DFT results

At the rev-vdW-DF2//r2SCAN+rVV10 level, the reaction Hf(OH)* + 3 F* → Hf vacancy + HfF3(OH)(g) at a top Hf atom (originally bonded to 6 F; already out on the surface, 6.3 Å from its lattice site) on fluorine-terminated m-HfO2(-111) with a F surface density of 18.3 nm⁻² (reconstructed surface, 1.31 nm² cell) (remark: not checked against measurements; the surface has many rebuilt forms, and lower ones may exist; the surface is metastable, as it has a lower form) shows an energy to desorb the etch product of 2.00 eV. At the GGA-PBEsol level, GaSb [F-43m, no. 216] (one-dimensional strain normal to (100), laterally clamped) shows a Cauchy stress at 1.2% tensile strain of 0.96 GPa, a Cauchy stress at 3% tensile strain of 2.33 GPa, a Cauchy stress at 6% tensile strain of 4.44 GPa, a Cauchy stress at 9% tensile strain of 6.31 GPa, a Cauchy stress at 12% tensile strain of 7.92 GPa and a Cauchy stress at 15% tensile strain of 9.32 GPa. According to r2SCAN+rVV10, a C atom (bonded to 3 H and Al; one of 2 alike) of intact adsorbed AlMe2(OiPr) on clean m-ZrO2(-111) (0.75 nm⁻² coverage) has a shortest C-H bond distance of 1.09 angstrom, a distance from C to its farthest bonded H neighbor of 1.10 angstrom, a carbon–aluminum bond length of 1.98 angstrom and a height h above the top non-H atom of the adsorbate-free slab of 2.1 angstrom. At the transition-state theory on r2SCAN+rVV10 level, the etch step (*N)2SiF2 + HF(g) + HF(g) → (*N)SiF3 + *NH + HF(g) (HF breaking the Si-N back bond, with a second HF as the proton's relay; once the site has reacted with 1 HF) on β-Si3N4(10-10) with NH2 and NH coverages of 4.5 and 4.5 nm⁻² (1.32 nm² supercell) (remark: this method missed its lab check on barriers; a higher saddle may lie on the way; a proton is already shared or passed in the adsorbed state) shows a log₁₀ of the surface reaction rate constant k (s⁻¹) from the adsorbed state at 25 °C of -22.0, a log₁₀ of the surface reaction rate constant k (s⁻¹) from the adsorbed state at 250 °C of -7.1 and a log₁₀ of the surface reaction rate constant k (s⁻¹) from the adsorbed state at 600 °C of 0.8. At the rev-vdW-DF2//r2SCAN+rVV10 level, the reaction 1/2 Br2(g) → Br(surface) on rhodium (111) surface, bare before adsorption, with 16.1 × 10¹⁴ Br atoms/cm² adsorbed (surface unit cell of 0.75 nm²) (remark: r2SCAN+rVV10 missed its lab check; a rebuilt layer, which a real surface needn't reach; r2SCAN+rVV10's magnetism here may be an artefact) shows a ΔEr averaged over coverage from 0 to this value of -1.07 eV and a coverage-averaged reaction energy, 12.1 nm⁻² → this coverage of -0.60 eV. According to HSE06 on r2SCAN+rVV10 geometries, polar orthorhombic (Pca21) Hf0.5Zr0.5O2 with Sc on 3.12% of the cation sites and H on 1.56% of the anion sites (stress-free, one quasi-random Zr16Hf15ScO63H cell, uniform polarization reversal with oxygen crossing the cation planes, through Pbcm) has a computed band gap (at the transition state) of 5.71 eV. According to DD-PBE0 + transition-state theory with r2SCAN prefactors, a-Ga2O3 with interstitial H (180-atom model no. 8) (remark: a learned potential made the glass; the activation energy is too high, to judge by measurements) has a log10 D_eff [cm²/s] (T = 100 °C, EF = CBM, trapping at q = -1) of -30.0, a log10 D_eff [cm²/s] (T = 200 °C, EF = CBM, trapping at q = -1) of -24.0, a log10 D_eff [cm²/s] (T = 300 °C, EF = CBM, trapping at q = -1) of -20.1 and a log10 D_eff [cm²/s] (T = 400 °C, EF = CBM, trapping at q = -1) of -17.4. According to PW6B95-D3(BJ)//ωB97X-D3(BJ), the reactant complex of the gas-phase abstraction Pt(MeCp)(CH3)3 + Br → Pt(cyclo[C(CH2)CHCHCHCH])(CH3)3 + HBr (doublet state) (remark: not checked against measurements) has an enthalpy relative to the separated reactants at 298 K of -72.1 kJ/mol. At the HSE level, Hf on Al's site next to Mg on Al's site in wurtzite AlN [P63mc] (charge -1, spin 1/2, about Cs symmetry, nucleus: N with 4 Al at 1.87 to 1.90 Å, 3.55 Å from the atom with the most spin) shows a principal component of A(¹⁴N) with the smallest absolute value of 24.0 MHz, an intermediate-magnitude principal value of the ¹⁴N hyperfine tensor of 24.1 MHz, a largest-magnitude principal value of the ¹⁴N hyperfine tensor of 28.7 MHz and a core contribution to A_iso(¹⁴N) of -0.96 MHz. At the r2SCAN+rVV10 level, lone cadmium atom on a free-standing one-layer 1T-ZrS2 membrane with one missing S atom in the top face (TS for passing through the sheet) (remark: the spin state depends on the k-mesh) shows a Hirshfeld spin moment of Cd of 0.00 Bohr magnetons and a total magnetization of 0.0 Bohr magnetons. At the RPBE level, an isolated Nb adatom on the bare TaC(100) surface (not reacted with the substrate) (remark: the same calculation in r2SCAN+rVV10 missed its lab check) shows an energy released on adsorbing a free atom from vacuum (positive if exothermic) of 3.96 eV. According to DD-r2SCAN, a native P interstitial in zinc-blende GaP (spin state with total moment 0 μB for defect charge +1 and 1 μB for defect charge 0, metastable form of the defect at charge 0) has a (+/0) charge transition level above the VBM of 1.64 eV and a (+/0) charge transition level below the CBM of 0.71 eV.